RPBE//r2SCAN+rVV10 run on Ge(110) surface with each topmost Ge atom bonded to one H atom, etch step (*Ge)(*GeH)GeI2 + HI(g) → (*Ge)GeI3 + *GeH2 (HI breaking the Ge-Ge chain bond; once the site has reacted with 1 HI), simulation cell of 1.36 nm² (remark: not checked against measurements; other bonds change too) finished: energy of the product state with respect to the non-interacting reactants = -1.44 eV
r2SCAN on HSE06 geometries run on baddeleyite (zirconium(IV) oxide), zirconium-site zinc (ZnZr), charge -1, spin 1/2, about C1 symmetry, nucleus: Zn with 3 O at 2.00 to 2.05 Å, part of the defect, 2.6 Å from the atom with the most spin (remark: this charge is never the stable one) finished: ⁶⁷Zn quadrupolar coupling constant CQ = 22.3 MHz, integrated spin magnetization in the atom's Voronoi volume = 0.008 electrons